{"compound": "α-aluminum(III) oxide", "space_group": "R3̄c", "system": "(C_Al + V_O) complex, net magnetization 2 μB (q = -1), 1 μB (q = -2)", "method": "r2SCAN", "remark": "the same atoms are lower as another defect; it has rearranged away from the named sites", "mass-weighted displacement ΔQ between charge states -1 and -2 [amu^½ Å]": 1.54, "largest atomic displacement between the -1 and -2 charge states [Å]": 0.27}
{"compound": "elemental silicon-I", "system": "(C_Si + In_Si) complex, net magnetization 1 μB (q = 0), 0 μB (q = -1)", "method": "HSE06", "remark": "depends on the cell's size", "mass-weighted displacement ΔQ between charge states 0 and -1 [amu^½ Å]": 0.89, "largest atomic displacement between the 0 and -1 charge states [Å]": 0.06}
{"compound": "wurtzite gallium mononitride", "space_group": "P6₃mc", "system": "(Cd_Ga + Mg_Ga) complex, net magnetization 1 μB (q = -1), 0 μB (q = -2)", "method": "HSE06", "remark": "the pair isn't bound at some charges", "mass-weighted displacement ΔQ between charge states -1 and -2 [amu^½ Å]": 1.57, "largest atomic displacement between the -1 and -2 charge states [Å]": 0.10}
{"compound": "β-trisilicon tetranitride", "system": "(B_Si + C_Si) complex, net magnetization 1 μB (q = -2), 0 μB (q = -3)", "method": "HISS", "remark": "the pair isn't bound at some charges", "mass-weighted displacement ΔQ between charge states -2 and -3 [amu^½ Å]": 3.56, "largest atomic displacement between the -2 and -3 charge states [Å]": 0.77}